{"compound": "CuAu-type CuInS₂", "system": "+3% (100) biaxial strain, out-of-plane dimension fixed", "method": "MACE-MPA-0 (machine-learned potential)", "softest optical mode frequency at q = 0 (negative if unstable) [cm⁻¹]": 65.89}
{"compound": "rock-salt TaC", "space_group": "Fm-3m, No. 225", "system": "under uniaxial strain of +3% in the [111] direction, other dimensions fixed", "method": "GGA-PBEsol", "softest optical mode frequency at q = 0 (negative if unstable) [cm⁻¹]": 521.4}
{"compound": "Mg3CdHg2Te6", "space_group": "C2/m", "method": "GGA-PBEsol", "softest optical mode frequency at q = 0 (negative if unstable) [cm⁻¹]": 25.81}
{"compound": "VFeCoSn", "space_group": "F-43m, No. 216", "method": "SevenNet-l3i5 (machine-learned potential)", "softest optical mode frequency at q = 0 (negative if unstable) [cm⁻¹]": 83.23}
{"compound": "K₂GaF₅", "space_group": "P4/mmm, No. 123", "method": "SG4", "softest optical mode frequency at q = 0 (negative if unstable) [cm⁻¹]": 54.57, "relative permittivity ε_r (electronic contribution, averaged over directions)": 1.911, "orientationally averaged refractive index in the long-wavelength limit": 1.382, "birefringence (n_e − n_o)": 0.032}
{"compound": "BeZnTe₂", "space_group": "I-42d, No. 122", "method": "HISS", "softest optical mode frequency at q = 0 (negative if unstable) [cm⁻¹]": 74.51}
{"compound": "BeZnPb₂N₄", "space_group": "I-4, No. 82", "method": "PET-MAD-S 1.6+D3(BJ) (machine-learned potential)", "softest optical mode frequency at q = 0 (negative if unstable) [cm⁻¹]": 104.5}
{"compound": "YAlCO", "space_group": "P6₃mc, No. 186", "method": "PET-MAD-S 1.6 (machine-learned potential)", "softest optical mode frequency at q = 0 (negative if unstable) [cm⁻¹]": 104.2, "isotropic average of the lattice thermal conductivity tensor at room temperature [W/(m K)]": 18.61, "basal-plane (⊥ c) lattice thermal conductivity at room temperature [W/(m K)]": 18.46, "lattice thermal conductivity in the c direction at room temperature [W/(m K)]": 18.90, "average κ_L at room temperature (isotopically pure) [W/(m K)]": 18.62}